When a SrO/BaO superlattice (rock salt, (110) orientation) (periodic 1/1 stack of cation planes, vanishing stress tensor, sp. gr. P4mm) is calculated with GGA-PBEsol (remark: not checked against measurements), the lowest optical phonon frequency at q = 0 (8-atom cell, no non-analytic correction) is 82 cm-1 and the highest optical phonon frequency at q = 0 (8-atom cell, no non-analytical correction) is 267 cm-1.